amorphous SiO2 with 1.4 free OH per nm², etch step (*O)2SiF2 + HF(g) + HF(g) → (*O)SiF3 + *OH + HF(g) (HF breaking the Si-O back bond, with a second HF as the proton's relay; once the site has reacted with 1 HF), at the Si that starts bonded to F at 1.58, F at 1.58, O at 1.59 and O at 1.60 Å, whose 1.60 Å bond breaks, 1.45 nm² cell; HSE06-D3(BJ)//r2SCAN+rVV10 with a CCSD(T) cluster correction (remark: not checked against measurements; a better way to the gas may need less; one patch of a glass that a learned potential made; one site of one small amorphous model; the surface is metastable, as it has a lower form); E_des of the gaseous product: 0.44 eV
O vacancy close to the GaN(0001)/Al₂O₃ interface, amorphous Al₂O₃ on GaN(0001̄) (N face), interface no. 2, 3.2 Å from the interface into the Al₂O₃, site with 3 Al nearest neighbours; r2SCAN (remark: one site in one model; one charge is only metastable; the glass itself may hold the carrier; the same calculation in HSE06 missed its lab check); (+1/0) charge transition level above the VBM of GaN: 2.61 eV
Si(111) with a full layer of F, one on each top Si atom, etch step (*Si)3Si• + BCl3(g) → (*Si)3SiCl + BCl2(g) (the dangling bond taking Cl from BCl3), 1.15 nm² surface cell; HSE06-D3(BJ)//r2SCAN+rVV10 with a CCSD(T) cluster correction (remark: not checked against measurements); pre-reaction adsorption energy, negative for a bound state: -0.31 eV; reaction energy from the separated reactants to the separated products: 0.92 eV; ΔE_rxn (separated reactants → adsorbed products, before desorption): 0.72 eV; energy to desorb the gaseous product: 0.20 eV
aluminum nitride (AlN) in P6₃mc, no. 186, ordered alloy formed by replacing 1 out of every 8 Al atoms with Fe, wurtzite phase, neutral Al₇FeN₈ cell with P3m1 symmetry, sheared on the (101̄0) plane in the [1̄21̄0] direction, all other stresses relaxed to zero; r2SCAN; elastic strain energy per atom at a shear strain of 21%: 151.8 meV atom⁻¹; elastic strain energy per atom at a shear strain of 22.9%: 175.4 meV atom⁻¹; elastic strain energy per atom at a shear strain of 24.5%: 194.3 meV atom⁻¹; elastic strain energy per atom at a shear strain of 26.2%: 215.3 meV atom⁻¹; elastic strain energy per atom at a shear strain of 28%: 235.4 meV atom⁻¹
SiGe (space group F-43m) doped with 3.7×10²⁰ cm⁻³ Sn occupying 1.56% of the Ge sublattice, ordered-alloy model without spin-orbit coupling, periodic arrangement of neutral dopant atoms, undoped bulk r2SCAN cell dimensions; HSE06 on r2SCAN geometries (remark: not checked against measurements); relative conduction band velocity at EF assuming one electron per dopant (doped over undoped, with the dopant-array band-folding correction): 1; conduction-band spectral weight after unfolding, at the energy one electron per impurity atom would reach: 99 %; tin admixture in the conduction band at the level reached if each dopant gave one electron: 0.9 %; CB weight on replaced host atom (undoped, at EF for n = N_dopant): 0.8 %
perovskite-phase SrTiO₃ with Ca occupying 7 of the Sr sites in 8 formula units, one quasi-random cell, stress-free, space group Pm; r2SCAN+rVV10 (remark: not checked against measurements); largest O displacement magnitude u_max from ideal positions: 0.45 angstrom
tantalum nitride (TaN) in P6̄m2, no. 187, WC-type phase, under pure shear stress on (0001) along [11̄00]; r2SCAN (remark: this method missed its lab check); theoretical shear strength at the first true-stress peak: 29.0 GPa; normalized ideal shear strength τ_max/G: 0.115
InGaZnO4 in P2/m, Zn on In's site, Ga and Zn ordered in rows, charge +1, spin 1, on the In site with 6 O at a mean 2.19 Å, about Cs symmetry, nucleus: O with 2 Zn at 2.06 to 2.09 Å and 2 In at 2.19 to 2.24 Å, with the most spin, mean of 2 alike; HSE06; ¹⁷O Fermi contact term: -14.4 MHz; oxygen-17 anisotropic hyperfine constant b, defined by A∥ = a + 2b: -36.2 MHz; ¹⁷O quadrupolar coupling constant CQ: -8.87 MHz; asymmetry parameter of the electric-field-gradient (EFG) tensor: 0.05; net unpaired spin inside the atomic Voronoi polyhedron: 0.462 electrons; s-orbital spin population in the atom's PAW sphere: 0.007 electrons
sellaite (MgF₂), boron replacing magnesium; HSE06 (remark: a further charge may be stable; this method missed its lab check); most positive stable charge: 1 e; lowest stable defect charge state: -1 e
aqueous conversion of [Pb(C2O4)(H2O)2] (distorted seesaw, singlet, ligand bound by 2 carboxyl O) to [Pb(C2O4)(H2O)] (trigonal pyramidal, singlet, ligand bound by 2 carboxyl O), balanced by liquid water; ligand, in any protonation state: oxalate; PBE0-D3(BJ)/SMD//B3LYP-D4 with no outer waters (remark: not checked against measurements); standard Gibbs energy change at 25 °C: -2.5 kJ mol⁻¹
H-transfer step from adsorbed MoO(OH)I₂ to the Mo(110) surface, MoO(OH)I₂* → MoO₂I₂* + H*; harmonic transition-state theory on r2SCAN+rVV10//rev-vdW-DF2 (remark: the same calculation in rev-vdW-DF2 missed its lab check on barriers); log10 kf(200 °C) in s⁻¹: 8.0; log10 kf(300 °C) in s⁻¹: 8.8; log10 kf(400 °C) in s⁻¹: 9.4; log10 of the reverse reaction rate per site in s⁻¹ at unit coverages and 300 °C: -2.1
the aqueous equilibrium [Ca(H2O)9]²⁺ + Cl⁻ ⇌ [CaCl(H2O)6]⁺ + 3 H2O; r2SCAN-D4/SMD//B3LYP-D4 with no outer waters (remark: the same calculation in ωB97M-V/SMD missed its lab check; the method's mean absolute error on like measurements is 8.8 log units); log10 of the stability constant at 25 °C: 7.4
the gas-phase ion-pair formation e⁻ + SiH(NMe2)2 → SiH(NMe2)⁺ + NMe2⁻ + e⁻; PBE0-D3(BJ)//ωB97X-D3(BJ) (remark: not checked against measurements); Eth (thermochemical, 0 K): 9.77 eV
amorphous TiO₂ with 4.1 OH/nm², tetrakis(dimethylamido)titanium adsorbed on a full inhibitor layer of bis(dimethylamino)dimethylsilane (bound by SiMe2(NMe2)2 + H* → SiC4H12N* + C2H7N; 2.0 per nm²), less one molecule per cell,, 1.46 nm² supercell; r2SCAN+rVV10 (remark: not checked against measurements; one patch of a glass that a learned potential made); molecular adsorption energy (negative if bound): -1.61 eV
otherwise hydrogen-terminated 4H-SiC(0001) surface with steps one bilayer high, reaction C2H4(g) → C2H4* (addition to dangling bonds; one C atom bonds to the bare site) at a bare C atom at a step's edge, H on an adjacent C, 2.62 nm² surface cell; r2SCAN+rVV10; d(C-C) of the new bond, product: 1.60 angstrom
bare Pt(111), reaction AcOH → OAc* + H* (by O-H scission; AcOH = acetic acid), 1.07 nm² cell; RPBE//r2SCAN+rVV10 (remark: not checked against measurements; its electronic state is in doubt); ΔE, separated reactants → adsorbed products: 0.32 eV